PBE predicts that ordered W0.75Mo0.25Ge0.5Si1.5 (C2/m, No. 12) has a lattice constant a of 8.605 Å, a lattice constant b of 3.256 Å, a unit-cell edge length c of 12.62 Å, a density of 9.440 g/cm³, a mean nearest-neighbour distance of 2.625 Å and an interaxial angle β in the conventional cell of 106.9 °.
r2SCAN gives NbPb2C2Sn (Imm2, No. 44) (pressure: 3 GPa) a lattice constant a of 3.361 Å, a lattice constant b of 3.377 Å, a unit-cell edge length c of 20.96 Å, a density of 9.071 g/cm³, a mean nearest-neighbour distance of 2.309 Å and a mean radius of the first coordination shell around the lead site of 2.230 Å.
PBE predicts that Dy2Co5Al12 (R-3m) has a lattice constant a of 8.838 Å and a unit-cell edge length c of 12.95 Å.
PBEsol predicts that ordered Si0.5Sn0.5O2 (Cmmm, No. 65) has a lattice constant a of 6.275 Å, a lattice constant b of 6.437 Å, a unit-cell edge length c of 2.956 Å, a density of 5.862 g/cm³ and a mean nearest-neighbour distance of 1.839 Å.
PBE predicts that α-quartz SiO2 (P3_221, No. 154) has a lattice constant a of 5.029 Å, a unit-cell edge length c of 5.518 Å, a density of 2.477 g/cm³ and a mean nearest-neighbour distance of 1.625 Å. Measurements on SiO2 (P3221) find a = 4.9, c = 5.39 Å (α quartz, 298 K) and a density of 2.65 g/cm³ (β-quartz (low-temperature form, trigonal), 293 K).
PBE gives Ag3Co3Fe2 (P4mm, No. 99) a lattice constant a of 3.905 Å, a unit-cell edge length c of 7.296 Å, a density of 9.136 g/cm³, a mean nearest-neighbour distance of 2.539 Å, a distance from cobalt to the closest atom in its first coordination shell of 2.408 Å and a distance from Co to its farthest first-shell neighbor of 2.761 Å.
PBEsol predicts that TiTaNbCo9 (P4mm) has a lattice constant a of 3.568 Å, a unit-cell edge length c of 10.68 Å, a density of 10.41 g/cm³, a mean nearest-neighbour distance of 2.507 Å, a distance from niobium to the closest atom in its first coordination shell of 2.523 Å and a distance from Nb to its farthest first-shell neighbor of 2.541 Å.
r2SCAN predicts that Sn3Sr2BaO9 (P4/mmm, No. 123) has a lattice constant a of 4.090 Å, a unit-cell edge length c of 12.27 Å, a density of 6.577 g/cm³, a mean nearest-neighbour distance of 2.207 Å, a distance from strontium to the closest atom in its first coordination shell of 2.864 Å and a distance from Sr to its farthest first-shell neighbor of 2.892 Å.
rev-vdW-DF2 predicts that PbTiS3 (R3m) has a lattice constant a of 3.590 Å, a unit-cell edge length c of 29.70 Å, a density of 5.279 g/cm³ and a mean nearest-neighbour distance of 2.534 Å. Measurements on PbTiS3 (tetragonal) find a density of 5.74 g/cm³ (calculated from X-ray cell).
PBE+U gives Eu3Mg3Sb4 (I-43d) a lattice constant a of 10.61 Å.
PBEsol gives Bi (P4/nmm, No. 129) (pressure: 2 GPa) (remark: doubtful: the cell may not be fully relaxed) a lattice constant a of 4.477 Å, a unit-cell edge length c of 3.202 Å, a density of 10.81 g/cm³, a distance from Bi to its farthest first-shell neighbor of 3.202 Å and a ΔV/V_0 of -3.519 %. When Bi (native bismuth, R-3m) at ambient pressure is measured, the density is 9.8 g/cm³.
PBE gives Mg2C2O3S3 (C2, No. 5) a lattice constant a of 8.116 Å, a lattice constant b of 7.839 Å, a unit-cell edge length c of 5.845 Å, a density of 1.941 g/cm³, a mean nearest-neighbour distance of 1.557 Å and an interaxial angle β in the conventional cell of 93.93 °.